DFT results

revPBE gives hafnium(IV) carbide (P6₃mc) (-0.5% biaxial strain in the (0001) plane) a computed bandgap energy of 0.82 eV. revTPSS gives β-trimagnesium diarsenide (+2% biaxial strain in the (10-10) plane, other dimensions held) a computed lowest direct band-gap energy E_dir of 1.002 eV. When unstrained Mg3As2 (cubic, Ia-3) is measured, the band gap is 2.6 eV. r²SCAN predicts that Li₁₃Sn₅ (P3̄m1) (at 9 GPa) has an a of 4.375 Å, a c-axis lattice parameter of 16.04 Å, a theoretical density of 4.271 g/cm^3, an average nearest-neighbor distance of 2.617 Å, a minimum first-shell coordination distance d_min of Li of 2.584 Å and a distance from lithium to the furthest atom in its first coordination sphere of 3.205 Å. Experimentally, Li13Sn5 (P-3m1) at ambient pressure has a density of 3.46 g/cm³. Experimentally, Li13Sn5 (trigonal, P-3m1) at ambient pressure has a = 4.7, c = 17.12 Å. PBE+D3(BJ) gives MoTe₄W (P2₁/m) (+3% shear strain between [100] and [010]) an electronic DOS in a window of about ±0.4 eV centered on the Fermi energy of 0.334 states/eV per atom, an energy difference ΔE with respect to the unstrained lattice of 3.664 meV/atom and a τ_shear of 1.603 GPa. r²SCAN predicts that Ge₃Si₃TaW₂ (I4mm) has a theoretical density of 10.77 g/cm^3, an average nearest-neighbor distance of 2.649 Å, an a of 3.286 Å, a c-axis lattice parameter of 24.30 Å and a mean distance between the tantalum site and the 10 closest atoms of 2.707 Å. PET-OMat-S (machine-learned potential) gives titanium monosilicide (Cmmm) (+3% biaxial strain in the (100) plane) an energy difference ΔE with respect to the unstrained lattice of 13.60 meV/atom and an average in-plane normal stress (+ tensile, − compressive) of 5.047 GPa. GGA-PBE predicts that NbO₁₀Ta₃ (Pm) (-3.6% biaxial strain in the (001) plane, other dimensions held) has an electron effective mass of 0.69 m0. LAK gives an isolated sheet of BiSb₅Se₉ (+0.8% uniaxial strain in its plane, at right angles to a shortest lattice vector) an electron affinity of 4.55 eV.